{"formula": "Pt3Ge2(001) (Pnma)/ScTaO4(11-1) (P2/c) contact", "xc": "r2SCAN+rVV10 with HSE06 band edges", "remark": "this method failed a lab check: a barrier's change between two metals on one substrate", "n-type Schottky barrier height [eV]": 1.78, "p-type Schottky barrier height [eV]": 4.02}
{"formula": "ThRh3(110) (Pm-3m)/TiS3(001) (P2_1/m) contact", "xc": "r2SCAN+rVV10 with HSE06 band edges", "remark": "this method failed a lab check: a barrier's change between two metals on one substrate", "n-type Schottky barrier height [eV]": 0.21, "p-type Schottky barrier height [eV]": 0.87}
{"formula": "6H-SiC(000-1) contacted by Ti5Si3", "xc": "r2SCAN with HSE06 band edges", "remark": "this method failed its lab check", "n-type Schottky barrier height [eV]": 1.50, "p-type Schottky barrier height [eV]": 1.41, "experiment": "Ti5Si3 on SiC (α): Schottky barrier for electrons = 0.9 eV (n-type, polycrystalline silicide contact)"}
{"formula": "amorphous P0.7Al0.3O2.2 on GaSb", "xc": "r2SCAN with hybrid band edges", "remark": "a learned potential made the glass; this method failed its lab check", "conduction-edge offset (P0.7Al0.3O2.2 relative to GaSb) [eV]": 4.07, "valence-edge offset (hole barrier) [eV]": 4.557}
{"formula": "Si(111) contacted by Sc3Si5, with interfacial P", "xc": "r2SCAN with HSE06 band edges", "remark": "this method failed its lab check", "n-type Schottky barrier height [eV]": 0.22, "p-type Schottky barrier height [eV]": 0.90}
{"formula": "Cd2SeTe(110) contacted by ScSi", "xc": "r2SCAN with HSE06 band edges", "remark": "this method failed a lab check: a barrier's change between two contacts on one III–V crystal; this method failed a lab check: a barrier's change between two nitrides or other such compounds on Si or Ge", "n-type Schottky barrier height [eV]": 0.09, "p-type Schottky barrier height [eV]": 1.00}
{"formula": "NiTe2/1L-PtTe2 junction", "xc": "r2SCAN+rVV10 with HSE06 band edges", "remark": "this method failed a lab check: a barrier's change between two contacts, against spectra", "n-type Schottky barrier height [eV]": 0.623, "p-type Schottky barrier height [eV]": 0.028}
{"formula": "amorphous Al0.5Mg0.5O0.91N0.23 on monolayer WS2", "xc": "r2SCAN with hybrid band edges", "remark": "a learned potential made the glass; this method failed its lab check", "conduction-edge offset (Al0.5Mg0.5O0.91N0.23 relative to WS2) [eV]": 2.259, "valence-edge offset (hole barrier) [eV]": 0.674}
{"formula": "Rh(111) bonded to ZnF2(110)", "xc": "r2SCAN+rVV10 with HSE06 band edges", "n-type Schottky barrier height [eV]": 1.94}
{"formula": "In(101) bonded to LaInO3(100)", "xc": "r2SCAN+rVV10 with HSE06 band edges", "n-type Schottky barrier height [eV]": 1.21}
{"formula": "Ir(001) bonded to Sn-terminated CaSnO3(010)", "xc": "r2SCAN+rVV10 with HSE06 band edges", "n-type Schottky barrier height [eV]": 1.85}
{"formula": "Zr(10-11) (P6_3/mmc)/InP(110) (F-43m) contact", "xc": "r2SCAN+rVV10 with HSE06 band edges", "remark": "this method failed a lab check: a barrier's change between two metals on one substrate", "n-type Schottky barrier height [eV]": 0.45, "p-type Schottky barrier height [eV]": 0.93}